RPBE//rev-vdW-DF2 predicts that Sc(C2H5)Cp2 adsorbed on Al/Sc-terminated Al3Sc(111) (remark: the same calculation in rev-vdW-DF2 missed its lab check; some starts fell apart, so it may be short-lived) has a formation energy (against Sc(s), CH4(g) and H2(g)) of 12.90 eV.
DFT (r2SCAN) gives an O vacancy near the interface of amorphous Al2O3 on amorphous In3GaZn2O8 (0.1 Å into the amorphous In3GaZn2O8 from interface 1, at a site bonded to 1 Al + 1 Ga + 1 In, Fermi level at the VBM of amorphous In3GaZn2O8, against O2 molecules) (remark: one site in one model; not checked against measurements) a formation energy (charge +1) of 2.64 eV and a formation energy (charge 0) of 4.27 eV.
RPBE//rev-vdW-DF2 gives CH3C(CH3)CH3 adsorbed on the Ru (10-15) facet (remark: the same calculation in rev-vdW-DF2 missed its lab check) a formation energy (against CH4(g) and H2(g)) of 3.16 eV.
r2SCAN+rVV10//rev-vdW-DF2 predicts that CH2C adsorbed on Si-terminated NiSi2(111) (remark: the same calculation in rev-vdW-DF2 missed its lab check) has a formation energy (against CH4(g) and H2(g)) of 3.12 eV.
HSE06 (relaxed in HSE06) predicts that a single F-for-O substitution in a low-density model of amorphous InGaZnO4 at 5.53 g/cm³ (on the site of the oxygen atom that had bonds of 1.86, 1.96 and 2.11 Å to Ga, Zn and In, E_F at the bottom of the conduction band, with respect to ½F2 and ½O2) (remark: a learned potential made the glass; not checked against measurements; one site in one model; includes a lasting rearrangement of the glass) has a formation energy (charge -1) of -0.33 eV.
optB88-vdW//rev-vdW-DF2 gives SiOC(CH3)(CHC(CH3)(O)) adsorbed on Co/Si-terminated CoSi(100) (remark: the same calculation in rev-vdW-DF2 missed its lab check; some starts fell apart, so it may be short-lived) a formation energy (against CH4(g), H2O(g), SiH4(g) and H2(g)) of 3.20 eV.
hybrid DFT (HSE06) gives one added water molecule (whole or as two hydroxyls) in amorphous In-Ga oxide (In:Ga = 1:2) (at a site beside a void where it rests at charge 0 as two hydroxyls, with O bonded to Ga at 1.84 Å, Ga at 1.94 Å, and O bonded to Ga at 1.93 Å, Ga at 2.01 Å, Fermi level at the conduction band minimum, against water vapour) (remark: a learned potential made the glass; not checked against measurements, and a related check on crystals missed; without dispersion; one site in one model) a formation energy (charge 0) of -1.08 eV.
r2SCAN+rVV10//rev-vdW-DF2 gives MoCl on the (321) surface of molybdenum precovered with 7.2 chlorine atoms per nm² (in-plane cell area 1.11 nm²) (remark: the same calculation in rev-vdW-DF2 missed its lab check on clean surfaces; the layer rearranges into a higher form than its reference, and a lower one may exist; an adsorbed state may be short-lived) a formation energy (against Mo(s), HCl(g) and H2(g)) of -0.21 eV and a change in adsorption energy from the clean surface (positive if weaker) of 1.78 eV.
r2SCAN+rVV10//rev-vdW-DF2 predicts that Cp adsorbed on Si-terminated C54-TiSi2(111) precovered with 8.8 Si per nm² (in-plane cell area 1.36 nm²) (remark: the same calculation in rev-vdW-DF2 missed its lab check on clean surfaces) has a formation energy (against CH4(g) and H2(g)) of 6.03 eV and a change in adsorption energy from the clean surface (positive if weaker) of -0.01 eV.
HSE06 (relaxed in HSE06) gives (N2)_i in a-In2O3 (relative to N2 gas with E_F at the conduction band minimum, for a void-adjacent site whose q = 0 configuration is molecular N2 with neither N metal-bound) (remark: a learned potential made the glass; not checked against measurements; without dispersion; one site in one model) a formation energy (charge 0) of 1.12 eV.
hybrid DFT (HSE06) predicts that hydrogen interstitial defect in a-In-Ga-O, In/Ga = 1/5 (mean over sites, Fermi level at the conduction band minimum, against ½H2) (remark: a learned potential made the glass; not checked against measurements) has a formation energy (charge +1) of -0.18 eV and a formation energy (charge -1, counting only the hydride at -1) of 0.82 eV.
rev-vdW-DF2 gives SiH2 adsorbed on Ru/Si-terminated CsCl-type RuSi(110) (remark: this method missed its lab check) a formation energy (against SiH4(g) and H2(g)) of -0.82 eV.